Crystal	Symmetry	Functional	Result
orthorhombic LuFe6Ga6	Immm, No. 71	r2SCAN	mean atomic volume 14.0 Å3/atom
MgIr4Ga3	R-3m	r2SCAN	plasma frequency 5.35 eV; vF,rms 10.3 ×10⁵ m/s; bulk resistivity × electron mean free path 18.3 ×10⁻¹⁶ Ω m²; min. plasma freq. 4.91 eV; maximum plasma energy ħω_p 5.55 eV; electrical resistivity times electron mean free path (ρ·λ) for transport along the best axis 17.1 ×10⁻¹⁶ Ω m²
orthorhombic La3MnSi2	Pnma, No. 62	r2SCAN	per-atom electron population of the occupied Si(3p) states 3.1; occupied Si 3p band centre relative to EF -1.87 eV
triclinic K3TiF6	P-1, No. 2	r2SCAN+U	magnetic moment per atom 0.10 μ_B/atom
LiPuBr5	C2/c	r2SCAN+U	E_hull 55 meV/atom; density ρ 4.27 g/cm³
rhombohedral HfTi2Zn9	R-3m, No. 166	r2SCAN	Ti spin moment magnitude (with SOC) 1.00 μ_B
YAgCr2O8	I-4m2	r2SCAN	Pugh's ratio B/G 3.42; longitudinal acoustic velocity 5.55 km s⁻¹; S-wave velocity VS 2.54 km s⁻¹; Debye sound velocity vD 2.87 km s⁻¹; Debye temp. 360 K; theoretical minimum κL 1.1 W/mK
orthorhombic Co2Pt7	Fmmm, No. 69	r2SCAN	ρ × λ (worst axis) 10.8 ×10⁻¹⁶ Ω m²; transport spin polarization Pt 23 %
Ag7Au5	C2/m	r2SCAN	volume-specific absorption cross-section σ_abs/V of a small sphere in H₂O (400–700 nm) 39 μm²/μm³; volume-specific absorption cross-section σ_abs/V of a small sphere in H₂O (700–1350 nm) 0.82 μm²/μm³
monoclinic ZrTeSe4	P2/m, No. 10	r2SCAN+rVV10	intralayer electron effective mass 0.32 m_0; m*_DOS (electrons) 0.90 m_0; effective density of states in the conduction band at 300 K 2.1e+19 cm⁻³; energy offset of the second conduction band from the first 0.15 eV; effective mass (holes) 0.26 m_0; hole effective mass parallel to the layers 0.20 m_0
trigonal W2MoTe4Se2	P3m1, No. 156	r2SCAN+rVV10 shifted to the HSE06 gap	static refractive index n(0) 3.75; high-frequency dielectric constant 14.0; real refractive index (589 nm) 4.49; static electronic birefringence 0.817; birefringence value (Δn) at λ = 589 nm 1.139; lowest photon energy with direct absorption coefficient α_dir ≥ 1 μm⁻¹ 1.36 eV
triclinic Ni13Pd2	P-1, No. 2	r2SCAN	11 component of the elastic stiffness tensor in Voigt notation 297 GPa; 12 component of the elastic stiffness tensor in Voigt notation 139 GPa; 13 component of the elastic stiffness tensor in Voigt notation 169 GPa; 22 component of the elastic stiffness tensor in Voigt notation 289 GPa; 23 component of the elastic stiffness tensor in Voigt notation 167 GPa; 33 component of the elastic stiffness tensor in Voigt notation 271 GPa
monoclinic Tl2Pb2US6	C2/m, No. 12	r2SCAN+rVV10 shifted to the HSE06 gap	RI at 589 nm (close to the ab-plane normal) 2.87; RI at 589 nm (vibration direction 5° from a) 3.04; refractive index along the b axis at 589 nm 3.20
orthorhombic YTh2P3	Immm, No. 71	r2SCAN	Fermi-level DOS projected onto Y 4d orbitals (per eV per Y atom) 0.46; Fermi-level DOS projected onto Th 6d orbitals (per eV per Th atom) 0.60; Fermi-level DOS projected onto Th 5f orbitals (per eV per Th atom) 0.30; Fermi-level DOS projected onto P 3p orbitals (per eV per P atom) 0.086
B2 NpTe	-	r2SCAN+rVV10	ε2^inter(0.5 eV) 19; ε2^inter(0.75 eV) 13; ε2^inter(1 eV) 11; ε2^inter(1.25 eV) 11; ε2^inter(1.5 eV) 11; ε2^inter(2 eV) 7.2
rhombohedral Y3AgAl8	R3m, No. 160	r2SCAN	mean atomic volume 19.7 Å3/atom